{"formula": "N_O at the 180° domain wall on (010) in polar orthorhombic HfO₂ (space group Pca2_1)", "case": "defect with charge -1 at (0.25, 0.25, 0.25) of the nonpolar parent unit cell, 4-coordinate oxygen site, one per 53 Å² of a Pbca-like wall that reverses the tetragonal pattern and keeps the polar layers in register", "xc": "PBEsol on r2SCAN+rVV10 geometries", "remark": "not checked against measurements; uncorrected for its images' field, which can attract the wall", "domain-wall binding energy of the defect (positive = bound) [eV]": 0.008, "abs(E_domain 1 − E_domain 2) of the defect [eV]": 0.000}
{"formula": "Y substituting for Hf paired with an O vacancy at the 180° domain wall on (010) in polar orthorhombic (Pca2₁) HfO₂", "case": "wall: locally Pbca with tetragonal pattern reversed and polar layers in register, charge: +1, defect positions: (0, 0, 0) and (0.25, -0.25, 0.25) in nonpolar parent cell, site: O (CN 3), wall area per complex: 53 Å²", "xc": "HSE06 on r2SCAN+rVV10 geometries", "remark": "not checked against measurements; uncorrected for its images' field, which can attract the wall", "domain-wall binding energy of the defect (positive = bound) [eV]": -0.030, "abs(E_domain 1 − E_domain 2) of the defect [eV]": 0.244}
{"formula": "W_Hf at the 180° domain wall on (100) in polar orthorhombic Hf₀.₅Zr₀.₅O₂ (space group Pca2_1)", "case": "with the tetragonal pattern reversed and the polar layers in register, cations ordered in planes that alternate along c, charge +2, defect at (0, 0, 0) of the non-polar parent's cell, one defect per 51 Å² of wall", "xc": "HSE06 on r2SCAN+rVV10 geometries", "remark": "not checked against measurements; uncorrected for its images' field, which can attract the wall", "domain-wall binding energy of the defect (positive = bound) [eV]": 0.170, "abs(E_domain 1 − E_domain 2) of the defect [eV]": 0.010}
{"formula": "Si_Hf at the 180° domain wall on (010) in polar orthorhombic HfO₂ (space group Pca2_1)", "case": "defect at (0, 0, 0) of the nonpolar prototype cell, charge state 0, one per 106 Å² of a Pbca-type wall that reverses the tetragonal pattern and keeps polar-layer registry", "xc": "HSE06 on r2SCAN+rVV10 geometries", "remark": "not checked against measurements", "domain-wall binding energy of the defect (positive = bound) [eV]": 0.007, "abs(E_domain 1 − E_domain 2) of the defect [eV]": 0.002}
{"formula": "N_O at the 180° domain wall on (010) in polar orthorhombic Hf₀.₅Zr₀.₅O₂ (space group Pca2_1)", "case": "with the tetragonal pattern reversed and the polar layers in register, which is locally Pbca, cations ordered in planes that alternate along c, charge -1, defect at (0.25, 0.75, 0.25) of the non-polar parent's cell, 3-fold O site, one defect per 53 Å² of wall", "xc": "r2SCAN on r2SCAN+rVV10 geometries", "remark": "not checked against measurements; uncorrected for its images' field, which can attract the wall", "domain-wall binding energy of the defect (positive = bound) [eV]": 0.050, "abs(E_domain 1 − E_domain 2) of the defect [eV]": 0.000}
{"formula": "Zr in place of Hf at the 180° domain wall on (110) in polar orthorhombic (Pca21) Hf0.5Zr0.5O2", "case": "with the tetragonal pattern reversed and the polar layers in register, cations ordered in planes that alternate along c, charge 0, defect at (0, 0, 0) of the non-polar parent's cell, one defect per 74 Å² of wall", "xc": "r2SCAN on r2SCAN+rVV10 geometries", "remark": "not checked against measurements", "domain-wall binding energy of the defect (positive = bound) [eV]": 0.001, "abs(E_domain 1 − E_domain 2) of the defect [eV]": 0.001}
{"formula": "C_Hf at the 180° domain wall on (010) in polar orthorhombic Hf₀.₅Zr₀.₅O₂ (space group Pca2_1)", "case": "sign change of the tetragonal order parameter at a locally Pbca wall, polar sheets in register, layer-by-layer cation order along c, charge 0 defect at (x, y, z) = (0, 0, 0) of the nonpolar parent cell, one every 53 Å² of wall", "xc": "PBEsol on r2SCAN+rVV10 geometries", "remark": "not checked against measurements; the two domains differ here, though by symmetry they shouldn't", "domain-wall binding energy of the defect (positive = bound) [eV]": -0.004, "abs(E_domain 1 − E_domain 2) of the defect [eV]": 0.426}
{"formula": "Si substituting for Hf paired with an O vacancy at the 180° domain wall on (010) in polar orthorhombic (Pca2₁) Hf₀.₅Zr₀.₅O₂", "case": "charge state 0, 3-fold O site, defect positions (0, 0, 0) and (0.25, -0.25, 0.25) in the cell of the nonpolar parent phase, alternating cation layers along c, tetragonal pattern and polar-layer registry preserved, 1 defect/53 Å² of wall", "xc": "r2SCAN on r2SCAN+rVV10 geometries", "remark": "not checked against measurements; the defect partly reverses its neighbours; the wall slides freely from some places", "domain-wall binding energy of the defect (positive = bound) [eV]": 0.681}